First-principles data

Calculations on La4BiSb2Se [#10] with r2SCAN+rVV10 yield a density of states at the Fermi energy including spin-orbit interaction of 0.30 per eV per atom.
Calculations on Pt6AlGe [#121] with r²SCAN yield a density of states at the Fermi energy including spin-orbit interaction of 0.56 per eV per atom.
Calculations on Sc2RuPt3Si4 [P-4m2] with r²SCAN yield a density of states at the Fermi energy including spin-orbit interaction of 0.33 per eV per atom and a cohesive energy including spin-orbit coupling of 5.83 eV per atom.
With r²SCAN, we obtain for HfMn2 [#166] a density of states at the Fermi energy including spin-orbit interaction of 0.63 per eV per atom and a cohesive energy including spin-orbit coupling of 4.32 eV per atom.
With r2SCAN+rVV10, we obtain for AgInCr4Te8 [F-43m] a density of states at the Fermi energy including spin-orbit interaction of 0.04 per eV per atom.
Calculations on LaAsTe [#129] with r2SCAN+rVV10 yield a density of states at the Fermi energy including spin-orbit interaction of 0.29 per eV per atom.
Calculations on TaNi3Pd2 [#65] with r²SCAN yield a density of states at the Fermi energy including spin-orbit interaction of 0.52 per eV per atom.
With r²SCAN, we obtain for Pt9InSb2 [#123] a density of states at the Fermi energy including spin-orbit interaction of 0.35 per eV per atom.
With r2SCAN+rVV10, we obtain for Ba5PdI4 [#12] a density of states at the Fermi energy including spin-orbit interaction of 0.37 per eV per atom.
With r²SCAN, we obtain for ScHfNi2Ga4 [#38] a density of states at the Fermi energy including spin-orbit interaction of 0.23 per eV per atom.
Calculations on ScHf3 [#44] with r²SCAN yield a density of states at the Fermi energy including spin-orbit interaction of 0.64 per eV per atom and a cohesive energy including spin-orbit coupling of 5.52 eV per atom.
Calculations on Sc3Sb2Te [#71] with r2SCAN+rVV10 yield a density of states at the Fermi energy including spin-orbit interaction of 0.38 per eV per atom.
With r²SCAN, we obtain for HfCo [#63] a density of states at the Fermi energy including spin-orbit interaction of 0.34 per eV per atom and a cohesive energy including spin-orbit coupling of 5.67 eV per atom.
With r²SCAN, we obtain for Co6IrPt [#187] a density of states at the Fermi energy including spin-orbit interaction of 0.78 per eV per atom and a cohesive energy including spin-orbit coupling of 4.95 eV per atom.
Calculations on La6Bi3As2Se [C2/m] with r2SCAN+rVV10 yield a density of states at the Fermi energy including spin-orbit interaction of 0.25 per eV per atom.
With r²SCAN, we obtain for La5AgPb3 [#193] a density of states at the Fermi energy including spin-orbit interaction of 0.53 per eV per atom.
With r2SCAN+rVV10, we obtain for K2U2PuTe6 [C2/m] a density of states at the Fermi energy including spin-orbit interaction of 0.40 per eV per atom.
With r²SCAN, we obtain for La2CePt3Sn3 [#38] a density of states at the Fermi energy including spin-orbit interaction of 0.30 per eV per atom.
Calculations on Hf5CoSn3 [#193] with r²SCAN yield a density of states at the Fermi energy including spin-orbit interaction of 0.68 per eV per atom.
With r²SCAN, we obtain for WNi2Ir2 [#12] a density of states at the Fermi energy including spin-orbit interaction of 1.18 per eV per atom and a cohesive energy including spin-orbit coupling of 6.04 eV per atom.
Calculations on Mn2AuS4 [#227] with r²SCAN yield a density of states at the Fermi energy including spin-orbit interaction of 0.45 per eV per atom.
Calculations on IrPd3 [#139] with r²SCAN yield a density of states at the Fermi energy including spin-orbit interaction of 1.32 per eV per atom.
With r²SCAN, we obtain for LaTiIr2Ga [#119] a density of states at the Fermi energy including spin-orbit interaction of 0.76 per eV per atom.
With r²SCAN, we obtain for Ti6AuAl5 [#10] a density of states at the Fermi energy including spin-orbit interaction of 0.56 per eV per atom.